Simulation summary

rSCAN gives GeSi2 in P-3m1, No. 164 (+2.4% [1-100] uniaxial strain, lateral dimensions fixed) a hole mass (harmonic mean over directions) of 0.168 m_e, an energy relative to the unstrained cell of 6.697 meV/atom and a uniaxial stress, positive in tension of 4.209 GPa. revPBE gives ordered CdSe0.5S0.5 in Pmn2_1, No. 31 (+1% (001) biaxial strain) (remark: doubtful) a hole mass (harmonic mean over directions) of 0.262 m_e.